DFT results

lone Co adatom on the In-alloyed Cu(111) surface, with In in 25% of top-layer sites | transition-state theory on PBEsol with r2SCAN+rVV10's prefactor (remark: not checked against measurements; the added element's arrangement is assumed; the prefactor is assumed, and may be tenfold off) | rate constant k<sub>ex</sub>(25 °C) per path for exchange with a surface atom 0.0091 s⁻¹ | rate constant k<sub>ex</sub>(100 °C) per path for exchange with a surface atom 7.6 s⁻¹ | rate constant k<sub>ex</sub>(250 °C) per path for exchange with a surface atom 16000 s⁻¹